DFT results

With transition-state theory on RPBE with r2SCAN+rVV10's prefactor, we obtain for Co_1 on Zn(0001) (remark: the same calculation in r2SCAN+rVV10 missed its lab check on barriers; the adatom is metastable, as it's lower once it enters or rearranges the surface; functionals disagree on its spin; the prefactor is assumed, and may be tenfold off) an exchange rate per path with a surface atom at 25 °C of 18000 s⁻¹, an exchange rate per path with a surface atom at 100 °C of 800000 s⁻¹, an exchange rate per path with a surface atom at 250 °C of 6.3e+07 s⁻¹ and an exchange rate per path with a surface atom at 400 °C of 7e+08 s⁻¹.
Calculations on an O atom (bonded to 3 Ga; 2.86 Å from the defect) at interstitial H (charge +1; as a hydroxyl; nearest metals Ga at 2.5 Å, Ga at 2.5 Å, In at 2.8 Å, In at 2.8 Å and Ga at 3.2 Å) in InGaZnO₄ (amorphous) with LAK on r2SCAN geometries (remark: such values missed their lab check; a learned potential made the glass; includes a lasting rearrangement of the glass) yield a ¹⁷O quadrupole coupling constant (C_Q) of 4.66 MHz.
With LAK on r2SCAN geometries, we obtain for an O atom (bonded to 3 Ga; 2.83 Å from the defect) at an O vacancy (charge 0; the missing O was bonded to 2 Ga and 1 Zn; nearest metals Zn at 1.5 Å, Ga at 1.6 Å, Ga at 1.8 Å, Ga at 3.1 Å and Ga at 3.3 Å) in amorphous Ga-Zn mixed oxide with a molar Ga-to-Zn ratio of 2:1 (remark: such values missed their lab check; a learned potential made the glass) a ¹⁷O quadrupole coupling constant (C_Q) of 5.08 MHz.
With r2SCAN + one-dimensional multiphonon theory with HSE06 coupling, we obtain for Ni on Si's site in Si2N2O (Cmc21) (net spin 3 μB at charge -1 and 2 μB at charge -2) (remark: from an extrapolated curve; other routes probably dominate; such values missed their lab check badly, and real capture can be far faster) a σp(T = 300 K) for direct multiphonon capture of a hole at a defect of charge -2 of 5.2e-23 cm².
With ωB97X-D3(BJ), we obtain for the transition state of the gas-phase protolysis Ni(CH2CHCH2)Cp + PH3 → Ni(CH2CHCH2)(PH2) + CpH (singlet path) a forming H–C bond length of 1.36 angstrom and a forming-bond H-C Mayer BO of 0.46.
Calculations on Ti on Si's site near the interface of nitrided SiO2 on the polar faces of 4H-SiC (3.1 Å into the 4H-SiC from interface 1, the Si face, (0001), of 4H-SiC against nitrided SiO2) with TASK (remark: one site in one model; shallow levels aren't counted) yield a stable charge state at the VBM of 4H-SiC of 0.00 e and an equilibrium defect charge with EF aligned to the bottom of the conduction band of 4H-SiC of -1 e.
Calculations on one Ga atom on free-standing monolayer 1H-WS2 with two neighbouring empty S columns (where it lands, in a periodic sheet of 77 atoms) with r2SCAN+rVV10 yield a HOMO level, with the atom-side vacuum level as zero of -5.34 eV and a lowest unoccupied molecular orbital (LUMO) energy with respect to the vacuum on the atom's side of the sheet of -4.87 eV.
With HSE, we obtain for the tantalum-strontium pair (Ta_Hf–Sr_Hf) in ordered Hf₀.₅Zr₀.₅O₂ (Pc, monoclinic) (polar orthorhombic phase, Hf and Zr in alternate (001) planes, charge 0, spin 1/2, about C1 symmetry, nucleus: Zr with 7 O at 2.01 to 2.33 Å, 2.1 Å from the atom with the most spin) (remark: this charge is never the stable one; the isotropic part is numerically unsure by about 3 MHz; the isotropic part lacks core polarization) a smallest-magnitude principal value of the ⁹¹Zr hyperfine tensor of 13.6 MHz, a ⁹¹Zr hyperfine interaction tensor eigenvalue of second-largest magnitude of 14.8 MHz and a ⁹¹Zr principal hyperfine coupling constant of largest magnitude of 16.8 MHz.
Calculations on a metal with a share of the trapped electrons at an O vacancy holding one H (charge -1; with two electrons trapped on metals) in In-Ga-Zn oxide (amorphous, 2:1:3 metal atomic ratio) with LAK ΔSCF on r2SCAN geometries (remark: not checked against measurements; a learned potential made the glass; most sites may ionize in a larger cell; some sites aren't minima in HSE06; some sites include a lasting rearrangement of the glass; most sites are probably less stable than at charge +1) yield a 1σ of the In 3d CLS (N = 27 sites with In as that atom) of 0.28 eV and a 1σ of the Zn 2p CLS (N = 10 sites with Zn as that atom) of 0.33 eV.
Calculations on interstitial Ta in 4H-SiC (P63mc) (4H polytype, charge +3, no free-carrier scattering, 1e20 defects/cm³) with r2SCAN + T-matrix and Boltzmann transport (remark: this method missed its lab check on dopants that give free carriers; the defect's scattering is probably a little low) yield a phonon thermal conductivity normal to the c-axis at 300 K of 103 W/(m·K) and a κph(300 K) along c of 90.4 W/(m·K).
Calculations on a surface O atom (bonded to 3 Zn, and to Ti of the adsorbate; level with the adsorbate-free surface's top heavy atom; one of 2 alike) beside the adsorbed product of the step Ti(OiPr)4 → Ti(OiPr)3* + OiPr* on bare wurtzite ZnO(10-10) (coverage 0.75 per nm²) with r2SCAN on r2SCAN+rVV10 geometries (remark: the product may have lower forms) yield a ground-state q_Bader(O) of -1.24 e, a QTAIM charge of O in the presence of the core hole, including the hole's charge of -0.80 e and a full span of initial-state O 1s XPS shifts within the set of like atoms (highest − lowest) of 0.17 eV.
With GGA-PBEsol, we obtain for TaAl₃ (I4/mmm, tetragonal) (D022 structure, in tension along [111], other stresses relaxed) (remark: past the first instability in r2SCAN) a true axial stress σt under 30% tensile strain of 20.9 GPa.
Calculations on an adlayer of iPr-amd on Al-terminated Ni2Al3(10-11) (1.93 nm² cell, iPr-amd: N,N'-diisopropylacetamidinate) with r2SCAN+rVV10//rev-vdW-DF2 (remark: not checked against measurements; a forced packing, past saturation) yield a coverage-dependent average formation energy per adsorbate, θ = 2.6 nm⁻², relative to CH₄, NH₃ and H₂ in the gas phase of 6.69 eV.
Calculations on the reaction MoO2* → MoO* + O* on Si-terminated Mo3Si(110) precovered with 14.8 Si per nm² (1.35 nm² cell) with harmonic transition-state theory on optB88-vdW//rev-vdW-DF2 (remark: the same calculation in rev-vdW-DF2 missed its lab check on clean surfaces' barriers; the surface itself rearranges; a ligand has nearly left the adsorbed molecule; the layer has a lower arrangement that the search missed; the saddle has no imaginary mode on a rigid slab; a lower path, on which other bonds change too, may exist; the barrier may be too low, as DFT didn't follow the whole path) yield a log10(kf/s⁻¹) at 200 °C of 8.9, a log10(kf/s⁻¹) at 300 °C of 9.6 and a log10(kf/s⁻¹) at 400 °C of 10.1.
Calculations on the dissociation of adsorbed CH₃CH(CH)O into adsorbed CH₃CHCH and O on Si/Ti-terminated C54 TiSi₂(131) (a < b < c setting) with RPBE//rev-vdW-DF2 yield an ETS − EIS, with the adsorbed reactant as initial state of 0.69 eV.
With r2SCAN on HSE06 geometries, we obtain for the chromium-zinc pair (Crᵢ–Zn_Si) in diamond cubic Si (charge +1, spin 3/2, about C3v symmetry, nucleus: Zn with 4 Si at 2.28 to 2.55 Å and 1 Cr at 2.45 Å, part of the defect, 2.45 Å from the atom with the most spin) (remark: may be spin-contaminated) a ⁶⁷Zn quadrupolar coupling constant CQ of -49.6 MHz and a spin-up minus spin-down electron count in the atom's Voronoi cell of -0.108 electrons.
Calculations on an O atom (bonded to 2 Ga and 1 Zn; 3.03 Å from the defect) at interstitial H (charge +1; as a hydroxyl; nearest metals Ga at 2.3 Å, Ga at 2.4 Å, Zn at 2.5 Å, Zn at 2.6 Å and Ga at 3.1 Å) in In-Ga-Zn oxide (amorphous, 1:4:1 metal atomic ratio) with LAK on r2SCAN geometries (remark: such values missed their lab check; a learned potential made the glass; the sign means little, as η is near 1) yield a ¹⁷O quadrupole coupling constant (C_Q) of -4.66 MHz.
Calculations on orthorhombic antipolar Hf₀.₅Zr₀.₅O₂ (space group No. 61, Pbca) containing thulium on 12.5% of its cation sites and charge-balancing oxygen vacancies on 3.12% of its O sites (stress-free, one quasi-random Hf14Zr14Tm4O62 cell) with HSE06 on r2SCAN+rVV10 geometries (remark: not checked against measurements; 4f levels left out) yield a highest occupied energy level vs. that of the polar Pca2_1 polymorph, aligned on the anions of -0.08 eV and a lowest unoccupied level relative to that of the polar Pca21 phase, aligned at the anions of -0.08 eV.
Calculations on a Zn atom (bonded to 4 O; to 5 O without the defect; 3.81 Å from the defect) at an O vacancy holding one H (charge +1; as H on metal; the missing O was bonded to 3 In and 2 Zn; nearest metals Zn at 1.9 Å, In at 2.1 Å, In at 2.5 Å, In at 2.7 Å and Zn at 2.7 Å) in amorphous In-Zn oxide (In:Zn = 1:2) with r²SCAN (remark: such values missed their lab check; a learned potential made the glass) yield a nuclear quadrupole coupling constant C_Q of ⁶⁷Zn of 22.4 MHz and an electric field gradient asymmetry parameter of 0.59.
Calculations on O diffusion into the Si-terminated ZrSi₂(021) surface (axes c < a < b, the most weakly bound atom of an adsorbed layer of 4.9 O atoms/nm² (3 per cell), with the others left on the surface, from its most stable site on the surface to that up to 2.58 Å deep) with r2SCAN+rVV10 on rescaled rev-vdW-DF2 geometries (remark: not checked against measurements) yield an overall classical barrier height (ZPE excluded) of 1.88 eV.
Calculations on a Ru atom (bonded to 7 C, and to 3 Pd of the surface) of intact adsorbed Ru(EtCp)2 on pristine Pd(111) (coverage 0.95 per nm²) with r2SCAN ΔSCF on r2SCAN+rVV10 geometries (remark: its lab check passed, but had no case like this; partly dissociated, with a bond stretched by over 18%; its calibration, in a metal, may not carry over; less sure for a transition metal in a compound) yield a Ru 3d5/2 BE (vs. EF, one-point calibration to experiment) of 279.80 eV.
Calculations on Si on Ga's site with added H near the interface of Si3N4 on the polar faces of GaN (5.9 Å into the GaN from interface 1, the Ga face, (0001), of GaN against Si3N4) with HSE (remark: one site in one model; shallow levels aren't counted; the passivant doesn't stay bonded at the defect) yield a thermodynamically stable charge state for EF at the GaN valence band maximum of 2 e and a q(EF = E_CBM), GaN of 0.00 e.
Calculations on the band of the wag of NH2 bonded to Hf and Si (mixed with the twist of NH2 bonded to Hf and Si; the higher in wavenumber of 2 such; one mode per cell) at the reacting site before the step N-HfCl2(NH2)* + NH3 → N-HfCl(NH2)2* + HCl (earlier: HfCl4 binds at N-H and loses Cl as HCl, then NH3 replaces the grafted group's Cl with NH2, releasing HCl) on β-Si₃N₄(0001) surface terminated with 6.0 NH₂ and 6.0 NH per nm² (1.5 nm² cell) with GGA-PBEsol (remark: not checked against measurements) yield an out-of-plane IR intensity per cell of 21 km/mol.
Calculations on titanium on the gallium site (Ti_Ga) in zincblende GaAs (charge -1, spin 1, about Td symmetry, nucleus: Ti with 4 As at 2.54 Å, part of the defect and with the most spin) with PBEsol on HSE06 geometries (remark: transition-metal guests' couplings missed their lab check; the orbital term is left out, and may be large) yield an A_dip(⁴⁷Ti) (A∥ = A_iso + 2A_dip) of 0.00 MHz.